DFT-PBEsol predicts that CdMgSeTe (space group R3m, No. 160) has a volume of 30.2 Å³/atom.
DFT-PBEsol gives Pd$_{2}$Nb (space group Immm, No. 71) a density of states within about 0.2 eV of the Fermi level of 0.609 states/eV per atom, a mean Fermi velocity of 5.575 10⁵ m/s, a Drude plasma energy (mean over directions) of 6.055 eV and a resistivity times mean free path, ρλ (mean over directions) of 8.160 10⁻¹⁶ Ω m².
PET-OMat-S (machine-learned potential) predicts that Sc$_{2}$MgGeO$_{6}$ (space group R$\bar{3}$, No. 148) has a volume of 11.0 Å³/atom.
SOGGA11 gives In$_{2}$Ni$_{4}$Rh$_{2}$BC (space group I4/mmm, No. 139) a volume of 13.1 Å³/atom.
DFT-r2SCAN gives ZnHgCdBeS$_{4}$ (space group Pm, No. 6) a static permittivity of 11.8.
optB86b-vdW predicts that BeS (beryllium sulphide) (space group P$\bar{3}$m1, No. 164) has a volume of 15.7 Å³/atom.
PET-OMAD-S (machine-learned potential) predicts that Cu$_{4}$RhMo (space group F$\bar{4}$3m, No. 216) has a bulk modulus of 210 GPa.
PBEsol+DMFT predicts that In$_{2}$SnTi$_{5}$O$_{2}$ (space group I4/mmm, No. 139) has a largest lasting moment of a d shell in the paramagnet of 0.321 μB, a largest instantaneous moment of a d shell of 1.642 μB and a mass enhancement of the quasiparticles of 1.367.
MACE-MPA-0 (machine-learned potential) predicts that Th$_{2}$HgMgN$_{4}$ (space group Pmm2, No. 25) has a volume of 16.7 Å³/atom.
DFT-r2SCAN gives Ni3In2Au (space group P6/mmm) a phonon-limited resistivity at 300 K of 13.2 μΩ cm.
DFT-r2SCAN predicts that AlB2-type niobium diboride (+1.2% shear, axes [11$\bar{2}$0] and [0001]) has a density of states within about 0.2 eV of the Fermi level of 0.330 states/eV per atom, a mean Fermi velocity of 8.545 10⁵ m/s, an energy relative to the unstrained cell of 0.994 meV/atom and a shear stress of 2.814 GPa.
DFT (LDA) predicts that TaNb3Se2 (space group P4mm) has a density of states within about 0.2 eV of the Fermi level of 0.599 states/eV per atom.